Calculated properties

Formula; Symmetry; Functional; Mean atomic volume [A^3/atom]
Cd3S2Se; No. 36; r2SCAN+SOC; 26
Be4Te3O; P-43m; AM05; 17